According to r2SCAN, MnCo₅Al₄ intermetallic (space group P4/mmm, tetragonal) has a ratio of absorption cross-section to particle volume for a small sphere suspended in water at wavelengths of 400 to 700 nm of 15 μm²/μm³ and a ratio of absorption cross-section to particle volume for a small sphere suspended in water at wavelengths of 700 to 1350 nm of 6.0 μm²/μm³.
At the r2SCAN level, Y₂RuPtAl₄ intermetallic (space group Amm2, orthorhombic) shows a Re ε_r at 633 nm wavelength of -1.8 and a dielectric loss factor ε″ at 633 nm wavelength of 17.